r2SCAN predicts that PdTa (P4/nmm, #129) has a per-atom electron population of the occupied Ta(5d) states of 3.9, an E_F-referenced center of mass of the occupied Ta 5d partial DOS of -2.90 eV, a per-atom electron population of the occupied Pd(4d) states of 9.1 and an E_F-referenced center of mass of the occupied Pd 4d partial DOS of -3.98 eV.
r2SCAN+rVV10 gives SnLa2Se (Cmcm, #63) a per-atom electron population of the occupied La(5d) states of 2.2, an E_F-referenced center of mass of the occupied La 5d partial DOS of -2.46 eV, a per-atom electron population of the occupied La(4f) states of 0.1, an E_F-referenced center of mass of the occupied La 4f partial DOS of -2.09 eV, a per-atom electron population of the occupied Sn(5s) states of 1.3 and an E_F-referenced center of mass of the occupied Sn 5s partial DOS of -7.35 eV.
r2SCAN gives Al5PtLa (P4/mmm, #123) a per-atom electron population of the occupied La(5d) states of 2.9, an E_F-referenced center of mass of the occupied La 5d partial DOS of -2.70 eV, a per-atom electron population of the occupied La(4f) states of 0.2, an E_F-referenced center of mass of the occupied La 4f partial DOS of -1.44 eV, a per-atom electron population of the occupied Pt(5d) states of 9.0 and an E_F-referenced center of mass of the occupied Pt 5d partial DOS of -4.94 eV.
r2SCAN+rVV10 gives UPm2Sr3P6 (C2/m, #12) a per-atom electron population of the occupied Pm(5d) states of 2.0, a per-atom electron population of the occupied U(6d) states of 3.0, a per-atom electron population of the occupied U(5f) states of 2.7, an occupied U 5f band centre relative to the VBM of -0.65 eV, a per-atom electron population of the occupied P(3p) states of 4.1 and an occupied P 3p band centre relative to the VBM of -1.31 eV.
r2SCAN gives HfZr2Ni4Si4 (Immm) a per-atom electron population of the occupied Hf(5d) states of 3.3, an E_F-referenced center of mass of the occupied Hf 5d partial DOS of -2.79 eV, a per-atom electron population of the occupied Zr(4d) states of 3.2, an E_F-referenced center of mass of the occupied Zr 4d partial DOS of -3.05 eV, a per-atom electron population of the occupied Ni(3d) states of 8.9 and an E_F-referenced center of mass of the occupied Ni 3d partial DOS of -2.51 eV.
r2SCAN+rVV10 gives PbCs2PoSe (P2_1/m, #11) a per-atom electron population of the occupied Cs(5p) states of 6.0, an occupied Cs 5p band centre relative to the VBM of -8.58 eV, a per-atom electron population of the occupied Pb(6s) states of 1.8, an occupied Pb 6s band centre relative to the VBM of -7.54 eV, a per-atom electron population of the occupied Pb(6p) states of 2.0 and a per-atom electron population of the occupied Po(6p) states of 4.7.
r2SCAN gives PdPrSi (P2_1/c, #14) a per-atom electron population of the occupied Pr(5d) states of 2.1, an E_F-referenced center of mass of the occupied Pr 5d partial DOS of -2.42 eV, a per-atom electron population of the occupied Pd(4d) states of 9.2, an E_F-referenced center of mass of the occupied Pd 4d partial DOS of -3.62 eV, a per-atom electron population of the occupied Si(3p) states of 3.0 and an E_F-referenced center of mass of the occupied Si 3p partial DOS of -2.70 eV.
r2SCAN gives PbBiO5P (P-1, #2) a per-atom electron population of the occupied Bi(6p) states of 1.4, an occupied Bi 6p band centre relative to the VBM of -3.53 eV, a per-atom electron population of the occupied P(3p) states of 1.0, an occupied P 3p band centre relative to the VBM of -5.13 eV, a per-atom electron population of the occupied O(2p) states of 5.0 and an occupied O 2p band centre relative to the VBM of -2.76 eV.
r2SCAN+rVV10 predicts that Ge2SbS3 (P21/m) has a per-atom electron population of the occupied S(3p) states of 4.4 and an E_F-referenced center of mass of the occupied S 3p partial DOS of -3.60 eV.
r2SCAN gives Ga2Ti5Sb (I4/mcm, #140) a per-atom electron population of the occupied Sb(5s) states of 1.5, an E_F-referenced center of mass of the occupied Sb 5s partial DOS of -10.54 eV, a per-atom electron population of the occupied Sb(5p) states of 3.8 and an E_F-referenced center of mass of the occupied Sb 5p partial DOS of -3.86 eV.
r2SCAN gives dibismuth trisulfate (P2_1/c, #14) a per-atom electron population of the occupied Bi(6s) states of 1.9, an occupied Bi 6s band centre relative to the VBM of -8.01 eV, a per-atom electron population of the occupied Bi(6p) states of 1.1, an occupied Bi 6p band centre relative to the VBM of -5.42 eV, a per-atom electron population of the occupied S(3p) states of 1.2 and an occupied S 3p band centre relative to the VBM of -6.21 eV.
r2SCAN+rVV10 predicts that W2TeSe3 (Pm, #6) has a per-atom electron population of the occupied Se(4p) states of 4.3 and an E_F-referenced center of mass of the occupied Se 4p partial DOS of -3.66 eV.
r2SCAN gives Al2IrCoFe2Hf2 (P-4m2, #115) a per-atom electron population of the occupied Hf(5d) states of 3.2, an occupied Hf 5d band centre relative to the VBM of -2.91 eV, a per-atom electron population of the occupied Fe(3d) states of 7.0, an occupied Fe 3d band centre relative to the VBM of -1.35 eV, a per-atom electron population of the occupied Co(3d) states of 7.9 and an occupied Co 3d band centre relative to the VBM of -1.95 eV.
r2SCAN+rVV10 predicts that Rb3ThPu2S6 (C2/m) has a per-atom electron population of the occupied Pu(5f) states of 5.5, an E_F-referenced center of mass of the occupied Pu 5f partial DOS of -0.94 eV, a per-atom electron population of the occupied S(3p) states of 4.7 and an E_F-referenced center of mass of the occupied S 3p partial DOS of -3.98 eV.
r2SCAN+rVV10 predicts that C10H13ClN4O (Cc, #9) has a per-atom electron population of the occupied N(2p) states of 3.7, an occupied N 2p band centre relative to the VBM of -4.35 eV, a per-atom electron population of the occupied Cl(3p) states of 5.1 and an occupied Cl 3p band centre relative to the VBM of -3.34 eV.
r2SCAN predicts that ZnCu2Ni9 (P4/mmm, #123) has a per-atom electron population of the occupied Ni(3d) states of 8.9, an E_F-referenced center of mass of the occupied Ni 3d partial DOS of -1.93 eV, a per-atom electron population of the occupied Cu(3d) states of 9.7, an E_F-referenced center of mass of the occupied Cu 3d partial DOS of -3.14 eV, a per-atom electron population of the occupied Zn(3d) states of 10 and an E_F-referenced center of mass of the occupied Zn 3d partial DOS of -7.35 eV.
r2SCAN gives LaPdAgAl2 (P4/nmm) a per-atom electron population of the occupied Ag(4d) states of 9.7, an E_F-referenced center of mass of the occupied Ag 4d partial DOS of -5.61 eV, a per-atom electron population of the occupied Al(3p) states of 2.2 and an E_F-referenced center of mass of the occupied Al 3p partial DOS of -2.52 eV.
r2SCAN predicts that CoPd3 (P4/mmm) has a per-atom electron population of the occupied Co(3d) states of 7.6, an E_F-referenced center of mass of the occupied Co 3d partial DOS of -2.84 eV, a per-atom electron population of the occupied Pd(4d) states of 9.3 and an E_F-referenced center of mass of the occupied Pd 4d partial DOS of -2.81 eV.
r2SCAN gives In3Ti2Sc4N3 (C2/c, #15) a per-atom electron population of the occupied In(5p) states of 2.3, an E_F-referenced center of mass of the occupied In 5p partial DOS of -2.50 eV, a per-atom electron population of the occupied N(2p) states of 4.2 and an E_F-referenced center of mass of the occupied N 2p partial DOS of -4.54 eV.
r2SCAN predicts that Ni4As (I4/m, #87) has a per-atom electron population of the occupied Ni(3d) states of 8.9, an E_F-referenced center of mass of the occupied Ni 3d partial DOS of -1.94 eV, a per-atom electron population of the occupied As(4s) states of 1.6, an E_F-referenced center of mass of the occupied As 4s partial DOS of -12.95 eV, a per-atom electron population of the occupied As(4p) states of 3.8 and an E_F-referenced center of mass of the occupied As 4p partial DOS of -5.81 eV.
r2SCAN+rVV10 gives Ga2InBa2As4 (C2/m, #12) a per-atom electron population of the occupied Ba(5p) states of 6.0, an E_F-referenced center of mass of the occupied Ba 5p partial DOS of -14.40 eV, a per-atom electron population of the occupied In(5s) states of 1.2, an E_F-referenced center of mass of the occupied In 5s partial DOS of -5.31 eV, a per-atom electron population of the occupied In(5p) states of 1.6 and a per-atom electron population of the occupied Ga(4s) states of 1.1.
r2SCAN predicts that V3Ta2P2 (C2/m, #12) has a per-atom electron population of the occupied Ta(5d) states of 4.2, an E_F-referenced center of mass of the occupied Ta 5d partial DOS of -2.72 eV, a per-atom electron population of the occupied V(3d) states of 4.1, an E_F-referenced center of mass of the occupied V 3d partial DOS of -2.06 eV, a per-atom electron population of the occupied P(3p) states of 3.6 and an E_F-referenced center of mass of the occupied P 3p partial DOS of -5.38 eV.
r2SCAN gives AlPtPd2 (I4/mcm, #140) a per-atom electron population of the occupied Pd(4d) states of 9.3, an E_F-referenced center of mass of the occupied Pd 4d partial DOS of -2.98 eV, a per-atom electron population of the occupied Pt(5d) states of 9.1, an E_F-referenced center of mass of the occupied Pt 5d partial DOS of -3.11 eV, a per-atom electron population of the occupied Al(3p) states of 2.0 and an E_F-referenced center of mass of the occupied Al 3p partial DOS of -4.18 eV.
r2SCAN predicts that LiB5O9H2 (P2_1/c, #14) has a per-atom electron population of the occupied H(1s) states of 0.4, an occupied H 1s band centre relative to the VBM of -6.37 eV, a per-atom electron population of the occupied B(2p) states of 1.1, an occupied B 2p band centre relative to the VBM of -4.57 eV, a per-atom electron population of the occupied O(2p) states of 4.9 and an occupied O 2p band centre relative to the VBM of -2.85 eV.
r2SCAN gives FrBiC2O6 (C2/c, #15) a per-atom electron population of the occupied O(2p) states of 4.8 and an occupied O 2p band centre relative to the VBM of -2.94 eV.
r2SCAN gives Ti2Fe3Sn (P63/mmc) a per-atom electron population of the occupied Ti(3d) states of 2.9, an E_F-referenced center of mass of the occupied Ti 3d partial DOS of -1.80 eV, a per-atom electron population of the occupied Fe(3d) states of 6.8, an E_F-referenced center of mass of the occupied Fe 3d partial DOS of -2.59 eV, a per-atom electron population of the occupied Sn(5s) states of 1.4 and an E_F-referenced center of mass of the occupied Sn 5s partial DOS of -8.77 eV.
r2SCAN predicts that Y3MnPt12 (P4/mmm) has a per-atom electron population of the occupied Y(4d) states of 2.2, an E_F-referenced center of mass of the occupied Y 4d partial DOS of -3.40 eV, a per-atom electron population of the occupied Mn(3d) states of 5.4, an E_F-referenced center of mass of the occupied Mn 3d partial DOS of -2.86 eV, a per-atom electron population of the occupied Pt(5d) states of 9.0 and an E_F-referenced center of mass of the occupied Pt 5d partial DOS of -3.11 eV.
r2SCAN predicts that Ca4Pt2Cu (R-3m) has a per-atom electron population of the occupied Pt(5d) states of 9.5, an E_F-referenced center of mass of the occupied Pt 5d partial DOS of -3.13 eV, a per-atom electron population of the occupied Cu(3d) states of 9.9 and an E_F-referenced center of mass of the occupied Cu 3d partial DOS of -2.91 eV.
r2SCAN+U predicts that UNa2Rb3F9 (P-3m1, #164) has a per-atom electron population of the occupied Rb(4p) states of 6.0, an occupied Rb 4p band centre relative to the VBM of -9.87 eV, a per-atom electron population of the occupied U(6d) states of 1.2, an occupied U 6d band centre relative to the VBM of -5.67 eV, a per-atom electron population of the occupied U(5f) states of 2.7 and an occupied U 5f band centre relative to the VBM of -1.34 eV.
r2SCAN predicts that Co12P7 (P-6, #174) has a per-atom electron population of the occupied Co(3d) states of 8.0, an E_F-referenced center of mass of the occupied Co 3d partial DOS of -2.30 eV, a per-atom electron population of the occupied P(3p) states of 3.7 and an E_F-referenced center of mass of the occupied P 3p partial DOS of -5.85 eV.
r2SCAN predicts that NiTi5Sb2 (I4/mcm, #140) has a per-atom electron population of the occupied Sb(5p) states of 3.8 and an E_F-referenced center of mass of the occupied Sb 5p partial DOS of -3.87 eV.
r2SCAN gives Zr2V4Ga3N3 (C2/c) a per-atom electron population of the occupied Zr(4d) states of 2.8, an E_F-referenced center of mass of the occupied Zr 4d partial DOS of -3.07 eV, a per-atom electron population of the occupied V(3d) states of 3.7, an E_F-referenced center of mass of the occupied V 3d partial DOS of -2.38 eV, a per-atom electron population of the occupied Ga(4s) states of 1.0 and an E_F-referenced center of mass of the occupied Ga 4s partial DOS of -7.36 eV.